We ran LAK + Boltzmann transport with a constant relaxation time on CaGe2 (P63mc) (r2SCAN structure) (remark: the same calculation in r2SCAN missed its lab check on Hall coefficients for a constant mean free path; the mean Hall coefficient's sign depends on the scattering that is assumed) and found that its weak-field ordinary Hall coefficient at 295 K with the magnetic field along the a axis is 108 ×10⁻¹⁰ m³/C, its weak-field ordinary Hall constant at 295 K for a c-axis field (positive if hole-like) is 57.1 ×10⁻¹⁰ m³/C and its ordinary Hall effect (OHE) coefficient averaged over orientations at 295 K (weak field, negative for electrons) is 91.1 ×10⁻¹⁰ m³/C.
We ran DFT (PBEsol) on Ta on Cu's site in Cu (Fm-3m) (remark: this method missed its lab check) and found that its triply degenerate eigenvalue of the elastic dipole tensor (> 0 for dilatation of the crystal) is 8.0 eV.
When CH₃OH* dissociation to CH₃* + OH* on Al₃Ti(110)-Al is calculated with RPBE//rev-vdW-DF2 (remark: not checked against measurements), the energy change of the surface reaction, each species adsorbed on its own is -1.21 eV.
We ran LAK on r2SCAN geometries on an O atom (neighbours Ga at 1.84 Å (which has 4 O), In at 2.04 Å (4 O), Zn at 2.05 Å (4 O); 2.81 Å from the defect) at an O vacancy (charge +1; the missing O was bonded to 3 In; nearest metals In at 2.1 Å, In at 2.2 Å, In at 2.3 Å, Zn at 2.9 Å and Ga at 3.4 Å) in amorphous InGaZnO₄ quenched at 3 K/ps (remark: not checked against measurements; a learned potential made the glass; this form is never the stable one in HSE06) and found that its ¹⁷O isotropic hyperfine coupling constant is -53.3 MHz, its ¹⁷O hyperfine tensor eigenvalue closest to zero is -44.5 MHz, its intermediate-magnitude principal value of the ¹⁷O hyperfine tensor is -44.8 MHz and its ¹⁷O HFC tensor principal value of greatest magnitude is -70.6 MHz.
When the electron-impact fragmentation of InHI₂ gas into the cation InI₂⁺ and the atomic anion H⁻ is calculated with PBE0-D3(BJ)//ωB97X-D3(BJ) (remark: not checked against measurements), the 0 K thermochemical threshold energy is 9.37 eV.
When CCHCHCHO adsorbed on Ru(10-11) is calculated with rev-vdW-DF2, the shortest interfacial C–Ru bond, adsorbate C to surface Ru is 2.12 Å, the shortest interfacial O–Ru bond, adsorbate O to surface Ru is 2.11 Å, the r_max(C–C), adsorbate-internal bonds is 1.47 Å, the largest C-H bond length inside the adsorbate is 1.10 Å and the d(C–O) in the adsorbate is 1.37 Å.
When an In atom (bonded to 6 O; 3.59 Å from the defect) at an O vacancy holding one H (charge +1; as H on metal; the missing O was bonded to 1 Ga and 3 Zn; nearest metals Zn at 1.7 Å, Zn at 1.9 Å, Zn at 2.1 Å, Ga at 2.7 Å and In at 3.5 Å) in amorphous In-Ga-Zn oxide (In:Ga:Zn = 1:2:1) is calculated with r2SCAN meta-GGA (remark: not checked against measurements; a learned potential made the glass; without the cell's charged background, about 0.2 eV higher per unit of positive charge; with the core hole its sign may differ), the initial-state In 1s core-level binding energy shift relative to the In average in the defect-free film is -0.04 eV and the initial-state In 1s core-level binding energy shift relative to the same atom in the defect-free structure is 0.08 eV.
When an N atom (in C9H24HfN3; bonded to 2 C and Hf) of the adsorbed product of the step Hf(NEtMe)4 → Hf(NEtMe)3* + NEtMe* on bare (0001) face of beta-Si₃N₄ (0.67 nm⁻² coverage) is calculated with r2SCAN on r2SCAN+rVV10 geometries (remark: the surface is metastable, as it has a lower form; the product may have lower forms), the Bader charge on N in the ground state is -1.28 e, the final-state partial charge on N from Bader analysis, including the charge of the core hole is -1.20 e and the gain in QTAIM electron population of the adsorbate due to the core hole (exaggerates the charge transfer) is 0.24.
When the reaction O-H* + Ru(PhEt)(Et-chd) → O-Ru(PhEt)(Et-chd·H)* (Ru(PhEt)(Et-chd) = (1-ethyl-1,4-cyclohexadiene)(ethylbenzene)ruthenium) at a full inhibitor layer of bis(dimethylamino)dimethylsilane (bound by SiMe2(NMe2)2 + H* → SiC4H12N* + C2H7N; 2.1 per nm²) on amorphous SiO2 with 4.1 OH per nm² (1.45 nm² cell, gas at 10 Pa) is calculated with transition-state theory on r2SCAN+rVV10 (remark: not checked against measurements; a structure isn't fully relaxed; from a constrained structure, not a true saddle; includes a rearrangement of the surface; one patch of a glass that a learned potential made; the slab has a lower form; with estimated vibrations), the log10 A (s⁻¹), reaction from the adsorbed state, 250 °C is 13.0 and the lg(k/s⁻¹) for the reaction starting from the adsorbed state, 250 °C is -24.7.
When gaseous TeMe (name: methyltellurium) is calculated with ωB97X-D3(BJ), the net atomic charge of tellurium in the Hirshfeld scheme is 0.02 e, the sum of Hirshfeld atomic charges over the CH3 ligand is -0.02 e, the Hirshfeld spin on Te is 0.95 and the CH3 spin population (Hirshfeld) is 0.05.
When a surface Si atom (bonded to 3 Co and 3 Si, and to O of the adsorbate; 0.1 Å below the adsorbate-free surface's top heavy atom) beside intact adsorbed H2O on bare CoSi₂(111) slab whose topmost trilayer is Si–Co–Si (0.91 nm⁻² coverage) is calculated with r2SCAN ΔSCF on r2SCAN+rVV10 geometries (remark: its lab check passed, but had no case like this), the Si 2p3/2 core-electron binding energy (CEBE) from EF on a scale anchored to one measured line is 99.56 eV, the Si 2p3/2 BE shift from the substrate signal is 0.17 eV, the initial-state term of ΔEB(Si 2p3/2) relative to the substrate line is 0.28 eV and the final-state contribution to the Si 2p3/2 core-level shift relative to the substrate peak is -0.11 eV.
When Si–Br bond cleavage in SiH₃-Br by H2O in aqueous solution (+3 explicit H2O, pure H2O, associative) is calculated with PBE0-D3(BJ)/SMD//B3LYP-D4 (remark: this method missed its lab check; rough, as its top isn't a saddle), the Gibbs free energy of activation ΔG‡ at 25 °C for the greatest climb from the reactants or any previously reached minimum is 19.8 kJ/mol and the common logarithm of the transition-state theory (TST) rate per bond per second in pure water at 25 °C is 9.3.